When the ligand dissociation step Ti(cyclo[CCHCHCHCHCH])(C6H6)(ad) → cyclo[CCHCHCHCHCH](ad) + Ti(C6H6)(ad) on the Al-terminated (110) facet of Al3Ti is calculated with RPBE//rev-vdW-DF2 (remark: this method puts whole depositions too far uphill), the ΔE_rxn (species adsorbed separately) is -0.68 eV.
We ran rev-vdW-DF2 on CH3CCH(ads) → CH3CC(ads) + H(ads) on the Mo(110) surface (remark: not checked against measurements) and found that its ΔE_rxn (species adsorbed separately) is -0.04 eV.
We ran rev-vdW-DF2 on the elementary step AlCl2F* → AlClF* + Cl* on the Al-terminated (110) surface of γ-TiAl (remark: this method puts whole depositions too far uphill) and found that its ΔE_rxn (species adsorbed separately) is 0.26 eV.
When the reaction [C4H10O3Si]H* + Hf(NMe2)4 → [C4H10O3Si]Hf(NMe2)3* + HNMe2 (Hf(NMe2)4 = tetrakis(dimethylamido)hafnium) at a full inhibitor layer of butyltrihydroxysilane (bound by Si(nBu)(OH)3 + NH2* → SiC4H11O3* + NH3; 3.4 per nm²), less one molecule per cell, on amorphous Si3N4 with surface densities of 4.3 NH2 and 4.3 NH per nm² (slab cell with a surface area of 1.16 nm²) is calculated with HSE06-D3(BJ)//r2SCAN+rVV10 (remark: not checked against measurements; its edge-sharing tetrahedra may be unusually reactive; one patch of a glass that a learned potential made; the reference layer relaxed to a lower form; the separated products may be too high; the slab has a lower form), the reaction energy between isolated reactants and isolated products is -1.23 eV.
We ran r2SCAN+rVV10//rev-vdW-DF2 on the reaction Ir(Me-amd)(CO)2* → Ir(CO)2* + Me-amd* on Ir(111) (Me-amd: N,N'-dimethylacetamidinate) (remark: this method puts whole depositions too far uphill) and found that its ΔE_rxn (species adsorbed separately) is -0.17 eV.
We ran RPBE//rev-vdW-DF2 on the elementary step CH3OH* + * → CH3* + OH* on Co(0001) (remark: not checked against measurements) and found that its ΔE_rxn (species adsorbed separately) is -0.54 eV.
When the loss of one I atom from adsorbed Hf(NH)I4 to the Hf/N-terminated HfN(100) surface, leaving Hf(NH)I3* and I* is calculated with r2SCAN+rVV10//rev-vdW-DF2 (remark: this method puts whole depositions too far uphill; the program warned about an electronic state), the ΔE_rxn (species adsorbed separately) is -1.05 eV.
When SiBr3I* → SiBr3* + I* on the Si-terminated Mo3Si(110) surface is calculated with optB88-vdW//rev-vdW-DF2 (remark: not checked against measurements), the ΔE_rxn (species adsorbed separately) is -1.60 eV.
We ran ωB97M-V//r2SCAN+rVV10 on the reaction Ru(tmm)(CO)3 → Ru(tmm)(CO)2* + CO (Ru(tmm)(CO)3 = tricarbonyl(trimethylenemethane)ruthenium) at a full inhibitor layer of butanoic acid (bound by nPrCOOH + OH* → C4H7O2* + H2O; 3.4 per nm²) on a-SiO2 (4.1 OH/nm²) (slab cell with a surface area of 1.45 nm²) (remark: not checked against measurements; one patch of a glass that a learned potential made; the slab has a lower form) and found that its reaction energy to the adsorbed products, relative to the separated reactants is 0.75 eV.
When COOH* → CO* + OH* on Si-terminated NiSi2(111) is calculated with optB88-vdW//rev-vdW-DF2 (remark: not checked against measurements), the ΔE_rxn (species adsorbed separately) is -0.41 eV.
When the reaction cyclo[C(C(C)(CH2))CCC(CH2)CHCH]* → cyclo[C(CH2)CCCCHCH]* + CH2CC* on Ru(10-15) is calculated with rev-vdW-DF2 (remark: not checked against measurements), the ΔE_rxn (species adsorbed separately) is 0.49 eV.
When the etch step H(g) → H (on the site's neighbour Si), with none of the surface's bonds parted (the first reaction of H• near the Si-Si back bond of (*O)(*Si)(*SiH)SiH; O inserted in one of its back bonds) on dimerized Si(100)-(2×1) with one terminal Si-H bond per dimer atom (1.18 nm² slab model) is calculated with HSE06-D3(BJ)//r2SCAN+rVV10 (remark: not checked against measurements), the relative energy of the product (separated reactants = 0) is -0.77 eV.